Simulation summary

compound, symmetry, method, remark, result
B₂Ca₂O₅, P2₁2₁2₁, r2SCAN, signs depend on the cell's orientation, electrons' part of the Pockels coefficient (r52) -0.04 pm/V; electrons' part of the Pockels coefficient (r63) -0.04 pm/V; electrons' part of the Pockels coefficient (r41) -0.04 pm/V
La5Y3O12, I212121, r2SCAN, signs depend on the cell's orientation, electrons' part of the Pockels coefficient (r41) 0.13 pm/V; electrons' part of the Pockels coefficient (r52) 0.13 pm/V; electrons' part of the Pockels coefficient (r63) 0.13 pm/V